Computed values

With PBE0-D3(BJ)//ωB97X-D3(BJ), we obtain for the gas-phase ion-pair formation e⁻ + NiMe2(tmeda) → NiMe(tmeda)⁺ + CH3⁻ + e⁻ (tmeda: tetramethylethylenediamine) (remark: not checked against measurements) a thermochemical threshold energy at 0 K of 7.13 eV.
With LAK on r2SCAN geometries, we obtain for an O atom (bonded to 1 In, 1 Ga and 1 Zn; 3.99 Å from the defect) at interstitial H (charge +1; as a hydroxyl; nearest metals Zn at 2.3 Å, Zn at 2.4 Å, Zn at 2.6 Å, In at 2.8 Å and Zn at 3.0 Å) in amorphous multicomponent oxide with In, Ga and Zn cations in a mole ratio of 5:1:3 (remark: such values missed their lab check; a learned potential made the glass) a quadrupole coupling C_Q of ¹⁷O of 5.45 MHz.
With r2SCAN+rVV10, we obtain for a gain peak (mostly the O-H stretch of hydrogen-bonded OH bonded to two Zr; the higher in wavenumber of 2 such) in the infrared difference spectrum (after less before, reacting groups only, field normal to the surface, 20 cm-1 line width) of the step O-H* + MoO2Cl2 → O-MoO2Cl* + HCl on hydroxylated (001) face of monoclinic-phase ZrO₂ with bridge-bonded OH at an areal density of 7.5 nm⁻² (1.1 nm² per periodic cell) (remark: not checked against measurements; the product may have lower forms) an infrared intensity gained (per cell, as that of one line of the same height) of 2.2 km/mol.
Calculations on the reaction B-O + CH3OH → B-OCH3 + H-O of one molecule with one B-O bond in amorphous Si₂₈B₆P₄O₇₅ (BPSG, 3 B : 2 P : 14 Si) (single representative site, bond length 1.36 Å, bond angle 124° at the leaving O, nearest neighbors 3 O for the attacked B and 1 B and 1 Si for the leaving O) with PBE0-D3(BJ) on r2SCAN+rVV10 geometries (remark: barely checked against measurements; the glass is a bond-switching model; probably about 0.2 eV too low, to judge by coupled cluster on molecules) yield a transition-state energy (relative to the free gas and the empty glass) of 1.41 eV and an activation barrier (from the molecule's lowest state beside the bond) of 2.01 eV.
With r2SCAN+rVV10, we obtain for the band of the O-H stretch of weakly hydrogen-bonded OH bonded to two Al (the lower in wavenumber of 2 such; one mode per cell) at the reacting site before the step O-SiMe3* + TiCl4 → O-TiCl3* + SiMe3Cl (earlier: SiMe3(NMe2) binds at O-H and loses NMe2 as HNMe2) on hydroxylated (0001) surface of α-Al₂O₃ at a bridging OH coverage of 15.3 nm⁻² (1.4 nm² per periodic cell) (remark: such values missed their lab check in r2SCAN+rVV10; rough for a hydrogen-bonded group) an anharmonic wavenumber (Morse estimate) of 3662 cm-1.
With DLPNO-CCSD(T)/CBS//B3LYP-D4 plus ωB97M-V/SMD solvation, we obtain for the aqueous-phase reaction between NH₂OH and GeH₃(GeH₃) forming GeH₃(ONH₂) and GeH₄ (1 M in pure H2O, no dissociation, no explicit solvent waters) (remark: checked against only a few measurements) a Gibbs energy of reaction at 25 °C of 15.1 kJ/mol.
With HSE06 on r2SCAN geometries, we obtain for an O atom (bonded to 1 In and 3 Zn; 3.04 Å from the defect) at an O vacancy holding one H (charge -1; as H on metal; the missing O was bonded to 2 In and 1 Zn; nearest metals Zn at 1.9 Å, In at 2.1 Å, In at 2.2 Å, Zn at 2.6 Å and Zn at 2.9 Å) in amorphous In-Zn oxide (In:Zn = 1:3) (remark: such values missed their lab check; a learned potential made the glass; it may ionize in a larger cell; metals trap two of the electrons, and in HSE06 such forms are almost never as stable as charge +1) a quadrupole coupling C_Q of ¹⁷O of -2.23 MHz.
Calculations on the second transition state in the aqueous cleavage of the Ge-O bond of Ge(OH)3-OH by HF (3 further explicit waters, etchant at 1 mol/L, associative path; at this point: H transfer) with ωB97M-V/SMD//B3LYP-D4 yield a Ge-O Wiberg bond order (bond to the leaving group) of 0.50.